Simulation summary

Calculations on interstitial Ag near the a-Al$_2$O$_3$/a-InGa$_3$Zn$_2$O$_8$ interface (1.5 Å into amorphous InGa$_3$Zn$_2$O$_8$ from interface 2, bonded to 4 O at charge +3 and to 3 O + 1 Zn at charge +1) with hybrid DFT (HSE06) (remark: one site in one model; the glass itself may hold the carrier; includes a wider rearrangement of the stack; the defect moves or rebonds away from this site; not converged with the cell's size; includes rebonding) yield a vertical transition level relative to the a-InGa$_3$Zn$_2$O$_8$ valence band maximum, q = +2 → +1 of 2.71 eV, a Franck-Condon shift in the final state of the +2 → +1 charge transition of 1.90 eV and a total mass-weighted displacement, +2/+1 of 8.6 amu^½ Å.